At the PBE0-D3(BJ)/SMD//B3LYP-D4 with no outer waters level, [WO₄]²⁻ + H₄SiO₄ ⇌ [WO₃(H₂SiO₄)]²⁻ + H₂O in water (ligand, in any protonation state: silicate) (remark: not checked against measurements, and ωB97M-V/SMD's mean absolute error on binding constants is 8.1 log units) shows a log10 of the equilibrium constant at 25 °C of -4.1.

At the DD-PBE0 on HSE06 geometries level, a Ga monovacancy adjacent to Sn on the Ga site (V_Ga–Sn_Ga) in IGZO (P2/m, #10) (Ga and Zn ordered in rows, charge -1, spin 1/2, about C1 symmetry, nucleus: Zn with 4 O at 1.91 to 1.98 Å, 2.3 Å from the atom with the most spin) (remark: this charge is never the stable one; the isotropic part lacks core polarization) shows an isotropic ⁶⁷Zn hyperfine coupling a of -25.4 MHz and an axial ⁶⁷Zn hyperfine coupling b (A∥ = a + 2b) of 3.12 MHz.

At the DFT (PBEsol) level, Mg-Hf co-doped wurtzite GaN with 4.17% Mg and 4.17% Hf on the cation sites (stress-free, one quasi-random Ga44Mg2Hf2N48 cell, uniform polarization reversal through the layered hexagonal structure) (remark: the same calculation in r2SCAN+rVV10 missed its lab check; real films switch at far lower fields) shows an intrinsic coercive field from the path's steepest slope (forward) of 34.8 MV/cm and an intrinsic coercive field from the path's steepest slope (backward) of 34.0 MV/cm.

According to DFT (r2SCAN), polar orthorhombic (Pca21) Hf₀.₅Zr₀.₅O₂ with In on 6.25% of the cation sites and Ta on 6.25% of the cation sites (stress-free, one quasi-random Hf14Zr14In2Ta2O64 cell) (remark: not checked against measurements) has a Hill bulk modulus of 203 GPa and a Hill shear modulus of 108 GPa.

According to LC-ωPBE-D3(BJ)/SMD//B3LYP-D4, the aqueous cleavage of the Si-Si bond of SiH(OH)-SiH2 in the ring SiH(OH)(SiH2)4 (a cluster model of amorphous silicon) by F⁻ (3 further explicit waters, etchant at 1 mol/L, associative path) (remark: this method missed its lab check) has a Gibbs energy of the product complex relative to the separated reactants (25 °C) of -48.1 kJ/mol.

At the r²SCAN+rVV10 level, Yb-doped polar orthorhombic HfO₂ (Pca2₁) with Yb on 12.5% of cation sites and charge-compensating vacancies on 3.12% of O sites (stress-free, one quasi-random Hf28Yb4O62 cell, single domain, axis 1 the long one and 3 along the polarization as counted from fluorite) shows a clamped-ion piezoelectric constant e33 of 0.50 C/m², an internal-strain part of the piezoelectric constant e33 of -1.16 C/m² and a clamped-ion elastic constant C33 of 438 GPa.

According to r²SCAN+rVV10, polar orthorhombic (Pca2_1) HfO₂, Si on 6.25% of cation sites, uncompensated O vacancies on 1.56% of O sites (stress-free, one quasi-random Hf30Si2O63 cell, single domain, axis 1 the long one and 3 along the polarization as counted from fluorite) (remark: not checked against measurements) has a piezoelectric constant d33 of -3.1 pm/V, a piezoelectric constant d31 of -4.5 pm/V, a piezoelectric constant d32 of -0.6 pm/V, a piezoelectric constant d15 of -6.5 pm/V, a piezoelectric constant d24 of 9.4 pm/V and a piezoelectric constant d33,f of a clamped film (along c) of -4.47 pm/V.

At the DFT (r2SCAN) level, interstitial W in amorphous TiN (relaxed from the largest voids, mean over sites) (remark: a learned potential made the glass) shows a Bader charge of W (at rest) of 0.84 e, a Bader volume of W (at rest) of 15.4 Å³, a magnetic moment of W (at rest) of 0.0 μB and a distance from W to its nearest atom (at rest) of 2.02 Å.

At the r²SCAN+rVV10 level, the reaction Ti* + F* + Hacac(g) → Ti(acac)* + HF(g) at a top Ti atom (originally bonded to 4 O and 2 F) on fluorinated anatase TiO2(101), with 10.3 F per nm² (1.16 nm² cell) (remark: not checked against measurements) shows a reaction energy of the ligand's uptake of -0.22 eV.

At the HISS level, oxygen vacancy in amorphous indium–zinc oxide (In:Zn atomic ratio 1:3) (153-atom sample no. 5) (remark: a learned potential made the glass; not checked against measurements) shows a long-range migration barrier from the deepest site (charge +2) of 1.82 eV.

According to r²SCAN ΔSCF on r²SCAN+rVV10 geometries, a surface Re atom (bonded to 9 Re; level with the surface's top heavy atom; one of 16 alike) of bare Re(0001) surface has a core-level Re 4f7/2 binding energy (from the Fermi level, calibrated to one measured line) of 40.20 eV, a core-level Re 4f7/2 binding-energy shift (relative to the substrate's own line) of -0.24 eV, an initial-state part of the Re 4f7/2 shift (relative to the substrate's own line) of -0.19 eV and a final-state (screening) part of the Re 4f7/2 shift (relative to the substrate's own line) of -0.05 eV.

According to r²SCAN+rVV10, TiCl₄ adsorbed on TiN(111) terminated by a complete F layer on the sites of the next N layer (coverage 1.08 per nm², intact) (remark: an idealized termination) has a net Bader charge on the adsorbate of -0.06 e and a work function change on adsorption of 0.44 eV.

At the CCSD(T)//ωB97X-D3(BJ) level, the gas-phase dissociative ionization e⁻ + nPrOH → C2H5 + CH2OH⁺ + 2 e⁻ (parent molecule: 1-propanol) shows a thermochemical threshold energy at 0 K of 11.14 eV.

At the r²SCAN+rVV10 level, a tetragonal P4mm PbTiO₃(001) ferroelectric capacitor with Al(001) electrodes under short-circuit boundary conditions (17 cation planes thick, ending in PbO, fcc Al strained to fit the film, abrupt single-domain model) (remark: not checked against measurements; a band edge is near the Fermi level in r2SCAN+rVV10, so carriers may spill into the film) shows an out-of-plane zero-field polarization of the structure in the film's middle of 88.5 μC/cm².

At the rev-vdW-DF2 level, SiI₃N(C(CH₃)(NCH₃))(CH₃) adsorbed on a cobalt/silicon-terminated CoSi(100) slab (remark: a lower, chelated state may have been missed; some starts fell apart, so it may be short-lived) shows a zero-point energy change on adsorption of 0.01 eV, a net Bader charge on the adsorbate of -0.58 e, a work function change on adsorption (one adsorbate per 1.56 nm²) of -0.69 eV and a highest harmonic wavenumber of the adsorbate of 3054 cm-1.

According to ωB97M-V//ωB97X-D3(BJ), the gas-phase dissociation SrCp⁻ → Sr + Cp⁻ (remark: not checked against measurements) has a dissociation energy at 0 K of 1.89 eV.